Simulation summary

* Fm-3m Pt(111) on Pm-3m TbZn(111): r²SCAN+rVV10 work of separation 4.81 J/m², shortest distance across 2.49 Å, contact potential 3.27 eV
* trigonal La9In3O2 (space group P-3m1, trigonal): r²SCAN work of adhesion to Mg(0001) by r2SCAN 1.25 J/m²
* LaCuOSe (space group P4/nmm), (102) surface: r²SCAN ionization potential 3.65 eV
* pyrite CoS2(100) deposited on orthorhombic CuTe(001): r²SCAN+rVV10 work of separation 0.296 J/m², shortest distance across 3.44 Å, contact potential 0.0374 eV
* face-centered cubic Ag(111) deposited on orthorhombic Ca2SiO4(010), fit 2: r²SCAN+rVV10 shortest distance across 2.38 Å, interface dipole 1.65 eV
* rhombohedral RbNdO2(0001) deposited on hexagonal MoS2(0001): r²SCAN+rVV10 work of separation 0.300 J/m², shortest distance across 3.37 Å, interface dipole -2.70 eV
* Fm-3m TiN(100) on P4/nmm BaZrN2(001): r²SCAN+rVV10 shortest distance across 1.99 Å, interface dipole 2.55 eV
* 2D heterostructure GeH/GaSe: HSE06 with r²SCAN's spin-orbit shift calculated lower sheet's gap 2.98 eV, calculated upper sheet's gap 1.95 eV
* In0.125Al0.875N/AlN on AlN(0001): HSE06 + SOC electron barrier from the first layer into the second 0.869 eV, calculated first layer's gap 4.46 eV, calculated second layer's gap 5.64 eV
* cubic CoSi2(110)/cubic SiGe(110) interface, fit 2: r²SCAN+rVV10 with HSE06 band edges (remark: this method failed a lab check: a barrier's change between two metals on one substrate) electron barrier 0.766 eV, hole barrier 0.242 eV
* orthorhombic Ba2ZnSb2(010) deposited on tetragonal CuInS2(101): r²SCAN+rVV10 work of separation 0.896 J/m², shortest distance across 2.90 Å, interface dipole -2.33 eV
* orthorhombic Cu2SnTe3(101) deposited on hexagonal Ru(0001): r²SCAN+rVV10 work of separation 2.43 J/m², shortest distance across 2.57 Å, contact potential -0.966 eV
* Hf2Nb2O9/4H-SiC heterojunction: dielectric-dependent PBE0 (remark: a learned potential made the glass) calculated insulator gap 5.49 eV
* Zn2Sn2As3N (space group C2), (201) surface: r²SCAN surface energy 0.71 J/m2
* δ-ZnCl2(110)/4H SiC(10-10) heterojunction: r²SCAN+rVV10 with HSE06 band edges valence offset (film less substrate) -2.24 eV, conduction offset (film less substrate) 0.181 eV
* α-Ga(001) deposited on rhombohedral Bi2GeTe4(0001): r²SCAN+rVV10 (remark: this method failed a lab check: work of separation) work of separation 0.535 J/m²
* AuIn3O6 (space group P-1): r²SCAN density 8.56 g/cm³, energy above competing phases 31 meV/atom, cohesive energy 4.17 eV/atom
* α-Al(111)/rocksaline MgMoN2(0001) interface: r²SCAN+rVV10 with HSE06 band edges (remark: this method failed a lab check: a barrier's change between two metals on one substrate) electron barrier 1.47 eV, hole barrier -0.195 eV
* tetragonal CdZnTe2(100) [zincblende (110)]/monoclinic ZnAs2(010) heterojunction: r²SCAN+rVV10 with HSE06 band edges valence offset (film less substrate) 0.0254 eV, conduction offset (film less substrate) 0.675 eV
* layered LiNbO2(0001)/orthorhombic Ca2Si(100) heterojunction: r²SCAN+rVV10 with HSE06 band edges valence offset (film less substrate) -1.47 eV, conduction offset (film less substrate) 0.215 eV
* Pnma PtGe(101) on P21/c ZnAs2(100): r²SCAN+rVV10 (remark: this method failed a lab check: work of separation) work of separation 1.67 J/m²
* antifluorite Rh2P(100) deposited on orthorhombic Sb2Se3(100): r²SCAN+rVV10 (remark: this method failed a lab check: work of separation) work of separation 2.82 J/m²
* 2D heterostructure InOBr/Bi2Te2Se: r²SCAN+rVV10 with HSE06 band edges (remark: this method failed a lab check: barrier for holes) hole barrier from the lower sheet into the upper 2.30 eV
* orthorhombic RuSb2(010)/tetragonal MgF2(110) heterojunction: r²SCAN+rVV10 with HSE06 band edges valence offset (film less substrate) 6.23 eV, conduction offset (film less substrate) -2.88 eV